Formula & Space group & System & experiment & Method & Remark & Result \\
\hline
MgIr2O4 & Fd-3m & +2% biaxial strain in the (001) plane & - & PBEsol & without LO-TO splitting & highest phonon wavenumber at q = 0 (without LO–TO splitting) 558 cm-1 \\
As2In3P & #44 & - & - & PET-OMat-S (machine-learned potential) & - & lowest Γ-point phonon frequency excluding acoustic modes (imaginary reported as negative) 53.94 cm-1 \\
ordered W0.5Mo0.5S2 & - & nanosheet, biaxially strained in plane by +1% & - & HSE06 & - & computed Eg (direct) 2.248 eV \\
3C-CSi & #216 & biaxially strained by +1.5% in the (110) plane & unstrained CSi (beta, F-43m): band gap 2.4 eV & PBEsol+D3(BJ) & - & computed VBM–CBM gap 1.10 eV \\
HgFeAl4Se8 (mercury iron aluminum selenide) & #216 & biaxially strained by +2.25% in the (001) plane & - & PBEsol & - & ρ_calc 5.353 g cm⁻³; mean NN distance 2.503 Å; smallest first-neighbour distance of mercury 2.588 Å; d_max from Hg to its first coordination shell 2.588 Å; εzz (z normal to the (001) plane) -2.910 % \\
MnPt2Ni9 intermetallic & #123 & - & - & PET-OMat-S (machine-learned potential) & - & lowest Γ-point phonon frequency excluding acoustic modes (imaginary reported as negative) 81.50 cm-1 \\
Sr2TiSnO6 (strontium titanium tin oxide) & #123 & - & - & rigid-ion Morse (force field) & - & mean atomic volume 12.8 A^3/atom \\
Ba2FeTaO6 (barium iron tantalum oxide) & #225 & - & - & PBE & doubtful: the gap is so narrow that the bands may be inverted & mh* (harmonic average over directions) 0.704 m₀ \\